- Ba2Pd9Sb3 (space group C2/c), species: N2 O2: DFT (r2SCAN) energy given off on taking up N2 0.04 eV per molecule, mass that the first step takes up as N2 3.5 %, energy given off on taking up O2 7.05 eV per molecule, mass that the first step takes up as O2 2.0 %